DFT results

RPBE//rev-vdW-DF2 run on the reaction Ru(acac)3* → Ru(CH3C(O)CHC(CH2)O)(acac)2* + H* on Ru(0001) precovered with 5.7 NH per nm², 1.59 nm² cell, acac: acetylacetonate finished: E_TS relative to the gas-phase reactant = 2.72 eV, change in transition-state energy from the clean surface, with both energies relative to the gas = 1.43 eV
r2SCAN+rVV10//rev-vdW-DF2 run on TiCl_ads → Ti_ads + Cl_ads step on Si-terminated TiSi₂(111) with the C54 structure (remark: the same calculation in rev-vdW-DF2 missed its lab check) finished: barrier height from the adsorbed reactant to the transition state = 1.26 eV
rev-vdW-DF2//r2SCAN+rVV10 run on (110) face of silicon capped with hydrogen atoms, reaction H(g) + H* → H2(g) (abstraction by a radical) at a surface Si atom, 1.25 nm² surface cell (remark: not checked against measurements) finished: energy change on going from the separated reactants to the separated products = -1.29 eV, reaction energy from separated reactants to adsorbed products, before desorption = -1.34 eV, desorption energy of the volatile product = 0.05 eV
ωB97M-V//r2SCAN+rVV10 run on amorphous HfO2 with 6.7 OH per nm², reaction O-H* + Hf(OtBu)4 → O-Hf(OtBu)3* + tBuOH (Hf(OtBu)4 = tetrakis(tert-butoxo)hafnium) at a full inhibitor layer of aniline (bound by aniline + OH* → C6H6N* + H2O; 4.2 per nm²), less one molecule per cell,, 1.19 nm² cell (remark: not checked against measurements; a surface atom is drawn up, over an unknown barrier; an unconfirmed saddle; one patch of a glass that a learned potential made) finished: transition-state energy relative to the separated reactants = 0.22 eV, ΔE‡ shift of the TS level by the inhibitor (inhibited − uninhibited, best site on each) = 2.34 eV
r2SCAN+rVV10 run on Cu(111) with 1.1 Br per nm² on its terrace, etch step *CuBr + *Br → CuBr2(g) (the Cu is an adatom, and takes Br from the terrace), 0.88 nm² cell (remark: not checked against measurements) finished: reaction energy with the products still adsorbed = -0.04 eV
binary-encounter-Bethe (BEB) theory on Hartree-Fock orbitals with an ωB97M-V threshold run on gaseous WO2(OMe), name: methoxodioxotungsten (remark: not checked against measurements; Hartree-Fock's electronic state may differ from DFT's) finished: total electron-impact ionization cross section at 10 eV = 0.0379 Å², total electron-impact ionization cross section at 12 eV = 0.176 Å², total electron-impact ionization cross section at 15 eV = 0.734 Å², total electron-impact ionization cross section at 20 eV = 2.66 Å², total electron-impact ionization cross section at 30 eV = 5.97 Å², total electron-impact ionization cross section at 50 eV = 9.11 Å²
r2SCAN + a Boltzmann size-effect model run on B2 RuSi, (111)-oriented single crystal, current in the (111) plane at 90° to [101̄], completely diffuse boundary scattering at the surfaces (remark: not checked against measurements; its bulk resistivity comes from a calculation that missed its lab check) finished: 295 K resistivity of a 5 nm-thick film = 19.3 μΩ cm, 295 K resistivity of a 10 nm-thick film = 12.7 μΩ cm, 295 K resistivity of a 20 nm-thick film = 8.88 μΩ cm
ωB97M-V/SMD//B3LYP-D4 run on the aqueous cleavage of the Si-Cl bond of Si(SiH3)3-Cl (a cluster model of silicon after a halogen's etch) by HF, 3 further explicit waters, etchant at 1 mol/L, associative path (remark: this method missed its lab check; rough, as its top isn't a saddle; a lower path may exist) finished: Gibbs free energy of activation ΔG‡ at 25 °C for the greatest climb from the reactants or any previously reached minimum = 61.2 kJ/mol, log₁₀(k_TST/s⁻¹) per bond (25 °C, [etchant] = 1 M) = 2.1, log k_2 (Eyring, per bond, k_2 in M⁻¹ s⁻¹, 25 °C, infinite dilution) = 2.1
r2SCAN ΔSCF run on β-Ga₂O₃ (C2/m, #12), indium replacing gallium, charge 0, on the Ga site with 6 O at 1.94 to 2.07 Å, atom: Ga with 6 O at 1.95 to 2.07 Å, 4.6 Å from the defect (remark: such values missed their lab check, which had only other elements) finished: Ga 2p BE shift referenced to the same crystallographic site in the pristine host = 0.06 eV, Ga 2p core-level binding energy shift relative to the average over Ga sites in the perfect crystal = 0.01 eV, initial-state Ga 2p binding-energy shift with respect to the corresponding site in the pristine crystal = 0.06 eV, final-state contribution to the Ga 2p core-level shift relative to the same site in the perfect crystal = 0.00 eV
transition-state theory on ωB97M-V//r2SCAN+rVV10 run on NH₂/NH-terminated amorphous Si₃N₄ (4.3 NH₂/nm², 4.3 NH/nm²), Mo(CO)6 adsorbed on a full inhibitor layer of acetic acid (bound by AcOH + NH2* → C2H3O2* + NH3; 4.3 per nm²), less one molecule per cell,, 1.16 nm² supercell (remark: not checked against measurements; one patch of a glass that a learned potential made; the slab has a lower form; with estimated vibrations) finished: k_B T² d ln k_des/dT for molecular desorption at 250 °C = 0.56 eV, log10 k_des (k_des in s⁻¹) for desorption of the intact molecule at 150 °C = 9.7, log10 k_des (k_des in s⁻¹) for desorption of the intact molecule at 250 °C = 11.0, log10 k_des (k_des in s⁻¹) for desorption of the intact molecule at 350 °C = 11.9
r2SCAN+SOC run on monoclinic Pt₁₃In₉ (C2/m, #12), structure optimized with r2SCAN, axes chosen so that a > c > b finished: ρ·λ (constant-MFP model, with ρ taken as 3/Tr σ) = 24.3 ×10⁻¹⁶ Ω m²
HISS run on H_i near the SiO₂/Si₀.₇₅Ge₀.₂₅(110) interface, Si₀.₇₅Ge₀.₂₅ strained to Si, 8.5 Å into the Si0.75Ge0.25 from interface 2, bonded to 2 Si at charge +1, bonded to 1 Si at charge -1, Fermi level at the VBM of Si0.75Ge0.25, against H2 molecules (remark: one site in one model; not checked against measurements) finished: defect formation energy in charge state +1 = 0.93 eV, defect formation energy in charge state 0 = 1.98 eV, defect formation energy in charge state -1 = 2.40 eV
HISS run on zinc-blende SiGe (F4̄3m, #216), mercury replacing silicon, alloy with ordered site occupancy, spin-only moment 3 μ_B at charge state +1, 2 μ_B at charge state 0 (remark: the spin is unsure; such barriers missed their lab check, and real ones can be far lower) finished: Marcus barrier for electron capture in charge state +1 = 1.97 eV, Marcus activation energy for hole capture by the defect in charge state 0 = 0.00 eV
HSE run on oxygen vacancy with 2 incorporated hydrogen atoms near the interface of amorphous Al₂O₃ on amorphous InGaZnO₄, a-InGaZnO₄ side of interface 1, d = 1.5 Å (remark: one site in one model; a nearby site is lower; a lower state of another sort isn't counted; a lower structure may be missing; not checked against measurements) finished: total energy gain from adding 2 free H atoms, charge state +2 throughout = 5.77 eV, total binding energy with respect to 2 isolated H atoms (positive = stable), Fermi level at the a-InGaZnO₄ conduction band edge = 5.77 eV
ωB97M-V without VV10//ωB97X-D3(BJ) run on gaseous BH2I, name: iodoborane (remark: not checked against measurements) finished: orientationally averaged static electronic polarizability = 7.46 Å3
HSE06 on r2SCAN geometries run on amorphous indium gallium zinc oxide with an atomic ratio of In:Ga:Zn = 1:3:6, Ga atom (bonded to 4 O; 3.14 Å from the defect) at interstitial H (charge -1; as a hydroxyl; nearest metals Ga at 2.4 Å, Zn at 2.6 Å, In at 2.7 Å, In at 2.7 Å and Zn at 3.0 Å) (remark: such values missed their lab check; a learned potential made the glass; metals trap two of the electrons, and in HSE06 such forms are almost never as stable as charge +1) finished: ⁷¹Ga QCC (C_Q) = 22.0 MHz
HSE06 on r2SCAN geometries run on amorphous InGaZnO₄ (a-InGaZnO₄), O atom (bonded to 3 Ga at 1.87 to 2.05 Å), melt-quench model no. 3, without defects (remark: such values missed their lab check; a learned potential made the glass) finished: electric quadrupole coupling constant C_Q of the O-17 nucleus = 4.90 MHz
DD-PBE0 on HSE06 geometries run on wurtzite AlN (P6₃mc, #186), nitrogen on the aluminum site, charge +1, spin 1/2, about Cs symmetry, nucleus: Al with 4 N at 1.86 to 2.09 Å, 3.09 Å from the atom with the most spin, mean of 2 alike (remark: the isotropic part lacks core polarization) finished: a_iso(²⁷Al) = 3.24 MHz, ²⁷Al anisotropic hyperfine constant b (A∥ = a + 2b) = 0.99 MHz
ωB97X-D3(BJ) run on gaseous TiOCl2⁻, doublet, anion of: dichlorooxotitanium finished: Ti-O internuclear distance = 1.636 Å, centre-to-ligand Ti–Cl distance = 2.350 Å, Cl–Ti–Cl angle = 121 degrees, angle subtended at Ti by Cl and O = 119 degrees
PBEsol ΔSCF on r2SCAN+rVV10 geometries run on pristine TiN(100), surface Ti atom (bonded to 5 N, and to Cl of the adsorbate; level with the adsorbate-free surface's top heavy atom; one of 5 alike) beside the adsorbed product of the step MoCl5 → MoCl4* + Cl*, adsorbate coverage of 0.86 per nm² (remark: its lab check passed, but had no case like this; the product may have lower forms) finished: ΔBE(Ti 2p3/2) vs. the substrate peak = 0.13 eV
LAK on r2SCAN geometries run on amorphous indium gallium zinc oxide with an atomic ratio of In:Ga:Zn = 1:3:2, O atom (bonded to 1 In and 2 Zn at 1.90 to 2.06 Å), melt-quench model no. 7, without defects (remark: such values missed their lab check; a learned potential made the glass) finished: electric quadrupole coupling constant C_Q of the O-17 nucleus = 4.34 MHz
rev-vdW-DF2 with spin-orbit coupling run on a 4-layer stack of MoS2 in AbA CaC AbA BcB stacking, sites lettered from the bottom, anions in capitals (remark: not checked against measurements) finished: layer 1 contribution to the CBM (layers counted from the bottom) = 16 %, layer 2 contribution to the CBM (layers counted from the bottom) = 48 %, layer 3 contribution to the CBM (layers counted from the bottom) = 29 %, layer 4 contribution to the CBM (layers counted from the bottom) = 7 %
PBE0-D3(BJ) on r2SCAN+rVV10 geometries run on non-crystalline silicon oxycarbide containing 9 atom % C but no H (simulation cell Si₄₂C₁₀O₆₄), reaction Si-C + NH3 → Si-NH2 + H-C of one molecule with one Si-C bond, one typical bond, r(Si–C) = 1.97 Å, CN(attacked Si) = 3 O + 1 C, CN(leaving C) = 4 Si, θ at C = 100°, 110°, 111° relative to the bond (remark: the glass is a bond-switching model) finished: calculated supercell bandgap at the Γ point prior to insertion of the molecule = 6.84 eV, calculated supercell band gap at Γ with the unreacted molecule nearby = 6.69 eV, calculated transition-state band gap at Γ = 5.72 eV, calculated E_g(Γ) of the product cell = 6.71 eV
TASK run on H_i near the SiO₂/Si₀.₅Ge₀.₅(001) interface, Si₀.₅Ge₀.₅ strained to Si, site in a-SiO₂ at 1.8 Å from interface no. 1, coordinated by 1 Si in the +1 state and by 1 Si in the -1 state (remark: one site in one model; the same calculation in HSE06 missed its lab check) finished: effective correlation energy U for defect charge q = 0 = 0.74 eV